{"compound": "Cu2O(100) surface bearing 5.6 bridging OH groups per nm², representing the native oxide of copper", "system": "reaction O-[C3H9Si]* + Ru(EtCp)2 → O-Ru(EtCp)* + [C3H9Si]EtCp (Ru(EtCp)2 = bis(ethylcyclopentadienyl)ruthenium) at a full inhibitor layer of (dimethylamino)trimethylsilane (bound by SiMe3(NMe2) + H* → SiC3H9* + C2H7N; 2.8 per nm²), less one molecule per cell,, at a gas pressure of 10 Pa, in a 1.43 nm² simulation cell", "method": "transition-state theory on r²SCAN+rVV10", "remark": "not checked against measurements; from a constrained structure, not a true saddle; with estimated vibrations", "log10 of the pre-exponential factor for the reaction from the adsorbed state in s⁻¹ at 250 °C": 13.0, "log10(k/s⁻¹) from the adsorbed state at 250 °C": -35.5}
{"compound": "Ru(0001) (clean surface)", "system": "reaction [C6H15O3Si]* + Hf(OtBu)4 → OtBu* + [C6H15O3Si]Hf(OtBu)3* (Hf(OtBu)4 = tetrakis(tert-butoxo)hafnium) at a full inhibitor layer of trimethoxy(propyl)silane (bound by Si(nPr)(OMe)3 → SiC6H15O3* + ½ H2; 1.9 per nm²), less one molecule per cell,, at a gas pressure of 10 Pa, in a 1.57 nm² simulation cell", "method": "transition-state theory on r²SCAN+rVV10", "remark": "not checked against measurements; an unconfirmed saddle; with estimated vibrations", "log10 of the pre-exponential factor for the reaction from the adsorbed state in s⁻¹ at 250 °C": 11.8, "log10(k/s⁻¹) from the adsorbed state at 250 °C": -9.0}
{"compound": "bare W(110)", "system": "reaction Mo(cht)(CO)3 → C10H7MoO3* + H* (by C-H scission; Mo(cht)(CO)3 = tricarbonyl(cycloheptatriene)molybdenum) at a full inhibitor layer of 3-hexyne (bound by hexyne → C6H9* + ½ H2; 3.4 per nm²), less one molecule per cell,, 1.48 nm² cell, gas at 10 Pa", "method": "transition-state theory on r²SCAN+rVV10", "remark": "not checked against measurements; from a constrained structure, not a true saddle; other bonds change too; the top may be a constrained point on the way into the layer; with estimated vibrations", "log10 of the pre-exponential factor for the reaction from the adsorbed state in s⁻¹ at 250 °C": 13.5, "log10(k/s⁻¹) from the adsorbed state at 250 °C": 1.9}
{"compound": "amorphous Al2O3 with 7.2 OH per 100 Å² of surface", "system": "reaction Mo(CO)6 → Mo(CO)5* + CO at a full inhibitor layer of benzenethiol (bound by PhSH + OH* → C6H5S* + H2O; 2.7 per nm²), at a gas pressure of 10 Pa, in a 1.11 nm² simulation cell", "method": "transition-state theory on r²SCAN+rVV10", "remark": "not checked against measurements; an unconfirmed saddle; one patch of a glass that a learned potential made; the slab has a lower form; with estimated vibrations", "log10 of the pre-exponential factor for the reaction from the adsorbed state in s⁻¹ at 250 °C": 12.3, "log10(k/s⁻¹) from the adsorbed state at 250 °C": -12.9}
{"compound": "clean TiN (100) facet", "system": "reaction Ru(EtCp)(dmpd) → Ru(dmpd)* + EtCp* (Ru(EtCp)(dmpd) = (2,4-dimethylpentadienyl)(ethylcyclopentadienyl)ruthenium) at a full inhibitor layer of butanal (bound by butanal → C4H7O* + ½ H2; 5.6 per nm²), at a gas pressure of 10 Pa, in a 1.78 nm² simulation cell", "method": "transition-state theory on r²SCAN+rVV10", "remark": "not checked against measurements; a surface atom is drawn up, over an unknown barrier; from a constrained structure, not a true saddle; with estimated vibrations", "log10 of the pre-exponential factor for the reaction from the adsorbed state in s⁻¹ at 250 °C": 13.9, "log10(k/s⁻¹) from the adsorbed state at 250 °C": -49.1}
{"compound": "amorphous HfO2 with 6.7 OH per 100 Å² of surface", "system": "reaction BuNH2 → C4H10N* + H* (by N-H scission; BuNH2 = butylamine), at a gas pressure of 10 Pa, in a 1.19 nm² simulation cell", "method": "transition-state theory on r²SCAN+rVV10", "remark": "this method missed its lab check on sticking probabilities; a lower path may exist; one patch of a glass that a learned potential made; with estimated vibrations", "log10 of the pre-exponential factor for the reaction from the adsorbed state in s⁻¹ at 250 °C": 12.8, "log10(k/s⁻¹) from the adsorbed state at 250 °C": 1.6}
{"compound": "amorphous Ta2O5 with 4.7 OH per 100 Å² of surface", "system": "reaction O-H* + HfCl4 → O-HfCl3* + HCl at a full inhibitor layer of butylphosphonic acid (bound by BuPO3H2 + OH* → PC4H10O3* + H2O; 4.7 per nm²), less one molecule per cell,, at a gas pressure of 10 Pa, in a 1.27 nm² simulation cell", "method": "transition-state theory on r²SCAN+rVV10", "remark": "not checked against measurements; an unconfirmed saddle; one patch of a glass that a learned potential made; the reference layer relaxed to a lower form; the slab has a lower form; with estimated vibrations", "log10 of the pre-exponential factor for the reaction from the adsorbed state in s⁻¹ at 250 °C": 13.1, "log10(k/s⁻¹) from the adsorbed state at 250 °C": -7.8}
{"compound": "OCH3-covered SiO2(101) in the α-cristobalite phase with an areal density of 4.9 OCH3/nm²", "system": "reaction BuSH → SBu* + H* (by S-H scission, opening one of the surface's Si-O bonds; BuSH = butanethiol), at a gas pressure of 10 Pa, in a 1.63 nm² simulation cell", "method": "transition-state theory on r²SCAN+rVV10", "remark": "this method missed its lab check on sticking probabilities; with estimated vibrations", "log10 of the pre-exponential factor for the reaction from the adsorbed state in s⁻¹ at 250 °C": 11.2, "log10(k/s⁻¹) from the adsorbed state at 250 °C": -8.0}
{"compound": "clean (001) surface of C54-TiSi2", "system": "reaction Hf(NMe2)4 → C8H23HfN4* + H* (by C-H scission; Hf(NMe2)4 = tetrakis(dimethylamido)hafnium) at a full inhibitor layer of aniline (bound by aniline → C6H6N* + H*; 4.5 per nm²), less one molecule per cell,, at a gas pressure of 10 Pa, in a 1.57 nm² simulation cell", "method": "transition-state theory on r²SCAN+rVV10", "remark": "not checked against measurements; other bonds change too; the inhibitors move aside, over an unknown barrier; the slab has a lower form; with estimated vibrations", "log10 of the pre-exponential factor for the reaction from the adsorbed state in s⁻¹ at 250 °C": 8.1, "log10(k/s⁻¹) from the adsorbed state at 250 °C": -11.5}
{"compound": "a-Si3N4 slab terminated by NH2 (4.3 nm⁻²) and NH (4.3 nm⁻²)", "system": "reaction N-H* + HfCp2Me2 → N-Hf(C5H5)Me2* + CpH (HfCp2Me2 = bis(cyclopentadienyl)dimethylhafnium), at a gas pressure of 10 Pa, in a 1.16 nm² simulation cell", "method": "transition-state theory on r²SCAN+rVV10", "remark": "this method missed its lab check on sticking probabilities; an approximate top, which may be no true saddle; its edge-sharing tetrahedra may be unusually reactive; one patch of a glass that a learned potential made; the slab has a lower form; with estimated vibrations", "log10 of the pre-exponential factor for the reaction from the adsorbed state in s⁻¹ at 250 °C": 11.9, "log10(k/s⁻¹) from the adsorbed state at 250 °C": -6.6}
{"compound": "amorphous MoO3 surface bearing 4.1 OH groups per square nanometer, a model of the native oxide on Mo metal", "system": "reaction Ru(dmbd)(CO)3 → C9H9O3Ru* + H* (by C-H scission; Ru(dmbd)(CO)3 = tricarbonyl(2,3-dimethylbutadiene)ruthenium), at a gas pressure of 10 Pa, in a 1.46 nm² simulation cell", "method": "transition-state theory on r²SCAN+rVV10", "remark": "this method missed its lab check on sticking probabilities; an electron probably moves on adsorption; from a constrained structure, not a true saddle; one patch of a glass that a learned potential made; with estimated vibrations", "log10 of the pre-exponential factor for the reaction from the adsorbed state in s⁻¹ at 250 °C": 13.5, "log10(k/s⁻¹) from the adsorbed state at 250 °C": 0.3}
{"compound": "amorphous TiO2 with 4.1 OH per 100 Å² of surface", "system": "reaction [C6H5N]H* + Ti(NMe2)4 → [C6H5N]Ti(NMe2)3* + HNMe2 (Ti(NMe2)4 = tetrakis(dimethylamido)titanium) at a full inhibitor layer of aniline (bound by aniline + OH* → C6H6N* + H2O; 2.7 per nm²), at a gas pressure of 10 Pa, in a 1.46 nm² simulation cell", "method": "transition-state theory on r²SCAN+rVV10", "remark": "not checked against measurements; one patch of a glass that a learned potential made; with estimated vibrations", "log10 of the pre-exponential factor for the reaction from the adsorbed state in s⁻¹ at 250 °C": 8.1, "log10(k/s⁻¹) from the adsorbed state at 250 °C": -1.7}
{"compound": "bare Mo(110)", "system": "reaction [C5H7O2]* + Mo(MeCp)(CO)2(NO) → [C5H7O2]Mo(MeCp)(CO)(NO)* + CO (Mo(MeCp)(CO)2(NO) = dicarbonyl(methylcyclopentadienyl)(nitrosyl)molybdenum) at a full inhibitor layer of acetylacetone (enol) (bound by Hacac → C5H7O2* + ½ H2; 3.3 per nm²), 1.54 nm² cell, gas at 10 Pa", "method": "transition-state theory on r²SCAN+rVV10", "remark": "not checked against measurements; an unconfirmed saddle; with estimated vibrations", "log10 of the pre-exponential factor for the reaction from the adsorbed state in s⁻¹ at 250 °C": 9.6, "log10(k/s⁻¹) from the adsorbed state at 250 °C": -14.7}
{"compound": "Cu(111) (clean surface)", "system": "reaction MoCp2H2 → MoH2(C5H5)* + C5H5* (MoCp2H2 = bis(cyclopentadienyl)dihydridomolybdenum), at a gas pressure of 10 Pa, in a 0.88 nm² simulation cell", "method": "transition-state theory on r²SCAN+rVV10", "remark": "this method missed its lab check on sticking probabilities; a higher saddle may lie on the way; the saddle covers only part of the step; with estimated vibrations", "log10 of the pre-exponential factor for the reaction from the adsorbed state in s⁻¹ at 250 °C": 13.3, "log10(k/s⁻¹) from the adsorbed state at 250 °C": 4.8}
{"compound": "amorphous InGaZnO4 with 6.9 OH per nm²", "system": "reaction O-H* + HfCl4 → O-HfCl3* + HCl at a full inhibitor layer of butanethiol (bound by BuSH + OH* → C4H9S* + H2O; 5.2 per nm²), 1.16 nm² cell, gas at 10 Pa", "method": "transition-state theory on r²SCAN+rVV10", "remark": "not checked against measurements; a higher saddle may lie on the way; from a constrained structure, not a true saddle; one patch of a glass that a learned potential made; the slab has a lower form; the true top may be higher; with estimated vibrations", "log10 of the pre-exponential factor for the reaction from the adsorbed state in s⁻¹ at 250 °C": 13.1, "log10(k/s⁻¹) from the adsorbed state at 250 °C": 2.2}
{"compound": "Pt(111) (clean surface)", "system": "reaction EtOH → OEt* + H* (by O-H scission; EtOH = ethanol), at a gas pressure of 10 Pa, in a 1.07 nm² simulation cell", "method": "transition-state theory on r²SCAN+rVV10", "remark": "this method missed its lab check on sticking probabilities; its electronic state is in doubt; with estimated vibrations", "log10 of the pre-exponential factor for the reaction from the adsorbed state in s⁻¹ at 250 °C": 12.2, "log10(k/s⁻¹) from the adsorbed state at 250 °C": 5.7}